Calculated properties

Compound & Space group & System & Functional & Remark & Result \\
\hline
NaCl-type PuAs & - & - & MACE-MPA-0 (machine-learned potential) & - & energy of formation -1.1 eV per atom \\
SrAsH & R3m & +1.5% biaxial strain in the (0001) plane & r2SCAN-L & - & mean electron mass 0.40 electron masses \\
KBaP (potassium barium phosphide) & #216 & - & SOGGA & - & bulk modulus 27 GPa \\
ordered Ta1.5Nb1.5W2Mo2 & #38 & Amm2-ordered, unlike-pair fraction 50% & HSE & doubtful: it includes the strain energy of another functional's geometry & energy of formation -0.1 eV per atom \\
RbScGaF7 (rubidium scandium gallium fluoride) & #38 & - & GGA-PBEsol & - & calculated band gap 4.8 eV \\
Co4Al3Ge (cobalt aluminum germanide) & #47 & uniaxially strained by -1% along [001] & PET-OMat-S (machine-learned potential) & - & volume 12 Å³ per atom \\
Sc2MnZrO6 (scandium manganese zirconium oxide) & #146 & - & PET-OMat-S (machine-learned potential) & - & elastic constant C44 65.44 GPa; Poisson's ratio (Hill average) 0.315; longitudinal speed of sound in a polycrystal 7.391 km/s; transverse speed of sound in a polycrystal 3.840 km/s; elastic Debye temperature 554.3 K \\
Na2H4AlO4Cl & #129 & - & GGA-PBEsol & - & volume 12 Å³ per atom \\
Ge2SnO4 & #12 & - & MACE-MPA-0 (machine-learned potential) & - & shear modulus (Hill average) 19.61 GPa; Young's modulus (Hill average) 52.90 GPa; Poisson's ratio (Hill average) 0.349; longitudinal speed of sound in a polycrystal 4.013 km/s; transverse speed of sound in a polycrystal 1.933 km/s; elastic Debye temperature 263.4 K \\
MnRuBr6 (manganese ruthenium bromide) & #12 & -2.4% (010) biaxial strain & r2SCAN+rVV10 & - & volume 26 Å³ per atom \\
VCrGaC (vanadium chromium gallium carbide) & #156 & P3m1-ordered, unlike-pair fraction 33% & GGA-PBEsol & - & volume 11 Å³ per atom \\
Cr4CoNiB4 (chromium cobalt nickel boride) & #47 & +1% (100) biaxial strain & r²SCAN & - & longest distance from Co to its first shell of neighbours 1.994 Å; strain normal to the (100) plane -0.886 % \\